Computed values

When D022 NbAl3 [I4/mmm] is calculated with PBEsol (remark: doubtful), the phonon-limited resistivity at 300 K is 23 μΩ cm.
When trigonal B₄N₃As [P3m1] (+2.4% biaxial strain in the (0001) plane, other dimensions held) is calculated with PBEsol, the phonon-limited resistivity at 300 K is 70 μΩ cm.